Q: What does transition-state theory on r²SCAN+rVV10 give for the reaction [C2H3O2]* + Zr(NMe2)4 → NMe2* + [C2H3O2]Zr(NMe2)3* (Zr(NMe2)4 = tetrakis(dimethylamido)zirconium) at a full inhibitor layer of acetic acid (bound by AcOH → C2H3O2* + ½ H2; 7.4 per nm²) on bare W(110) (1.48 nm² cell, gas at 10 Pa) (remark: not checked against measurements; from a constrained structure, not a true saddle; the final products' energy is unknown; with estimated vibrations)?
A: The log10 of the net rate per site in s⁻¹ at 150 °C, for this reaction in the absence of competing ones is -83.5, the log10 of the net rate per site in s⁻¹ at 250 °C, for this reaction in the absence of competing ones is -68.9 and the log10 of the net rate per site in s⁻¹ at 350 °C, for this reaction in the absence of competing ones is -59.0.